FeIr4Rh in Pmmm, orthorhombic was studied in DFT (r2SCAN), where its reflectance at 450 nm equals 72 %, its reflectance at 550 nm equals 75 %, its reflectance at 633 nm equals 75 % and its reflectance at 650 nm equals 75 %. Within r2SCAN+SOC, Zr2FeRh in P4/mmm is found to have a magnetocrystalline anisotropy coefficient of -0.28 MJ/m³, a magnetic anisotropy energy (MAE) of -0.12 meV per magnetic atom and a total spin magnetisation (μ₀M_spin) of 0.15 T. sinkankasite (MnAl(HPO4)2(OH)·6H2O) was studied in r2SCAN+U+rVV10, where its net spin moment equals 0.15 μB per atom. Al4FeGe2Y2 in I4/mmm, tetragonal was studied in DFT (r2SCAN), where its avg. spin mag. moment per Fe (own + induced) equals 0.76 Bohr magnetons. F5NaOPuRb2 in I4mm, tetragonal was studied in hybrid DFT (HSE06), where its theoretical electronic band gap equals 3.67 eV. Within DFT (r2SCAN), Sr2PdRhN2 in Pmmm is found to have a L* value of 62, an a* (CIELAB colour) of 14, a CIELAB b* (+ yellow, − blue) of -2 and a CIELAB chroma C* of 14. Within DFT (r2SCAN), Ca3N3Ni4Si4 in I4/mmm, tetragonal is found to have a theoretical electronic band gap of 0.00 eV. Within DFT (r2SCAN), CdCeCu in P-62m, hexagonal is found to have a density of states at the Fermi level of 0.94 per eV per atom. Within DFT (r2SCAN), GeIrMnMo in F-43m, cubic is found to have a real part of the dielectric function at 633 nm of 22 and a dielectric loss factor ε″ at 633 nm wavelength of 22. Within r2SCAN+rVV10, Cl6NaPbSc in P-31c, trigonal is found to have a density-of-states mass of conduction electrons of 21 mₑ, a conduction band effective density of states Nc at 300 K of 2.4e+21 per cm³, a ΔE to next CB of 0.00 eV, a hole effective mass mp* of 3.7 mₑ, a mdh* of 9.0 mₑ and a valence-band effective DOS at 300 K of 6.8e+20 per cm³. Within DFT (r2SCAN), InNd2Ni2 in P4/mbm, tetragonal is found to have a reflectance at 450 nm of 55 %, a reflectance at 550 nm of 58 %, a reflectance at 633 nm of 56 % and a reflectance at 650 nm of 57 %. CsLiY2S4 in Cmcm was studied in r2SCAN+rVV10, where its density-of-states mass of conduction electrons equals 0.71 mₑ, its conduction band effective density of states Nc at 300 K equals 1.5e+19 per cm³, its ΔE to next CB equals 0.03 eV, its hole effective mass mp* equals 1.5 mₑ, its mdh* equals 3.0 mₑ and its valence-band effective DOS at 300 K equals 1.3e+20 per cm³. Within DFT (r2SCAN), Ba3Ga3N5 in C2/c, monoclinic is found to have an elastic modulus c11 of 141 GPa, an elastic modulus c12 of 44.8 GPa, an elastic modulus c13 of 59.8 GPa, an elastic modulus c22 of 178 GPa, an elastic modulus c23 of 61.8 GPa and an elastic modulus c33 of 122 GPa. Ra2MnPaO6 in I4/mmm was studied in r2SCAN+U, where its me* in the ab plane equals 1.0 mₑ. Co3O6Y in C2/m, monoclinic was studied in r2SCAN+U, where its elastic modulus c46 equals 29.6 GPa. F11Nb2Sr in Ibam, orthorhombic was studied in DFT (r2SCAN), where its net spin moment equals 0.07 μB per atom. Within DFT (r2SCAN), Al6Au3Co in P3m1, trigonal is found to have an avg. Bader vol. (Co) of 24.3 Å3, an avg. Bader vol. (Au) of 31.1 Å3 and an avg. Bader vol. (Al) of 7.5 Å3. Within r2SCAN+rVV10, I8KSn2 in C2/m, monoclinic is found to have a formation energy per atom of -0.56 eV per atom. Within DFT (r2SCAN), LaPtSn3 in P21/m, monoclinic is found to have a Sn 5s orbital occupancy per atom of 1.5, a barycentre of the filled part of the Sn 5s band referenced to the Fermi energy of -7.46 eV, a Sn 5p orbital occupancy per atom of 2.6 and a barycentre of the filled part of the Sn 5p band referenced to the Fermi energy of -3.16 eV. Within r2SCAN+rVV10 shifted to the HSE06 gap, C8H6Cu2I2N2 in P21/c, monoclinic is found to have a static index of refraction (electronic only) of 2.17, an electronic contribution to the dielectric constant of 4.70, an optical constant n at 589 nm of 2.62, a long-wavelength Δn of 0.260, a refractive-index anisotropy at 589 nm of 0.778 and an energy at which direct absorption first reaches 1 per micrometre of 1.88 eV. BaCuInS3 in Cmcm was studied in DFT (r2SCAN), where its energy separation ΔE to the next valence band equals 0.01 eV. Within DFT (r2SCAN), AlMnPd6 in P4/mmm, tetragonal is found to have an imaginary part of the interband dielectric function at 3 eV of 11 and an imaginary part of the interband dielectric function at 5 eV of 5.6. Within r2SCAN+rVV10 shifted to the HSE06 gap, ClHSeTi in R3m, rhombohedral is found to have a static index of refraction (electronic only) of 2.97, an electronic contribution to the dielectric constant of 8.83, an optical constant n at 589 nm of 3.54, a long-wavelength Δn of 0.475, a refractive-index anisotropy at 589 nm of 0.905 and an energy at which direct absorption first reaches 1 per micrometre of 2.27 eV. Ca2GeP2 in P21/c, monoclinic was studied in DFT (r2SCAN), where its shortest Ge–P distance equals 2.28 Å and its shortest Ca–P distance equals 2.85 Å. Within DFT (r2SCAN), Al2Ba3In3 in Cmcm, orthorhombic is found to have a volume of 32.9 A^3/atom. Within r2SCAN+rVV10, CrSe3 in P21/m is found to have an avg. Bader vol. (Cr) of 10.5 Å3 and an avg. Bader vol. (Se) of 26.8 Å3. Within r2SCAN+rVV10, 4H-Se2Sn is found to have an energy separation ΔE to the next valence band of 0.00 eV. Within DFT (r2SCAN), potassium graphite (C8K) is found to have a luminous transmittance T_lum for a 10 nm thin film of 95 %, a width of the energy range where the principal components of Re ε differ in sign of 1.04 eV and an interband ε2 averaged over 800–2500 nm of 3.1. Within DFT (r2SCAN), Ca2CuLi7N4 in Imm2, orthorhombic is found to have a shortest Cu–N distance of 1.83 Å, a shortest Li–N distance of 1.84 Å and a shortest Ca–N distance of 2.47 Å. Within DFT (r2SCAN), K5Y2Si4O13F in P21/m is found to have an electron effective mass of 0.55 mₑ. Within DFT (r2SCAN), Cu3Sn in I4/mmm, tetragonal is found to have an unscreened free-carrier plasma energy ħω_p of 7.63 eV, an unscreened plasma energy (minimum over polarisation directions) of 7.49 eV, an energy of the lowest-lying plasmon of 15.83 eV, a plasmonic quality factor −ε1/ε2 at 633 nm of 1.0, a solar absorptance αs (opaque) of 25 % and a luminous transmittance T_lum for a 10 nm thin film of 30 %. Within DFT (r2SCAN), Au9Zn4 in I4/m, tetragonal is found to have an avg. Bader vol. (Au) of 18.8 Å3 and an avg. Bader vol. (Zn) of 11.2 Å3.